[r²SCAN+rVV10] Ba5Ge2N6 (C2/c): computed direct gap Eg^dir = 1.62 eV
[DFT-HSE06] LuAgSi2O6 (C2/c): computed direct gap Eg^dir = 4.54 eV, computed band-gap energy (incl. SOC) = 4.36 eV, theoretical density = 5.73 g/cm3, energy above the convex hull of competing phases = 26 meV atom⁻¹